Computed values

## clean m-HfO₂(-111), N atom (in C4H10N; bonded to 2 C, and to Hf of the surface) of the adsorbed product of the step SiH2(NEt2)2 → SiH2(NEt2)* + NEt2*, θ = 0.76 nm⁻²
HSE06 ΔSCF on r2SCAN+rVV10 geometries results
remark: not checked against measurements; the product may have lower forms
N 1s chemical shift of binding energy relative to N bonded to 2 C and Si in free-molecule SiH2(NEt2)2: -1.63 eV

## clean Ru(0001) surface, N atom (in C2H6N; bonded to 2 C, and to 2 Ru of the surface) of the adsorbed product of the step Ta(NMe2)5 → Ta(NMe2)4* + NMe2*, θ = 0.99 nm⁻²
RPBE ΔSCF on r2SCAN+rVV10 geometries results
remark: not checked against measurements; the product may have lower forms
core-level N 1s binding-energy shift (relative to N bonded to 2 C and Ta in gaseous Ta(NMe2)5, a mean over 5 such atoms, after adding the adsorbate-free surface's work function): 0.66 eV